DFT results

With r2SCAN with spin–orbit coupling, we obtain for silver sulphide (Cmcm) an undoped electrical conductivity over relaxation time at 900 K of 0.0016 ×10¹⁸ per Ω m s.

With r2SCAN, we obtain for CuSrSF (P4/nmm) a static dielectric constant ε$_0$ of 12.5.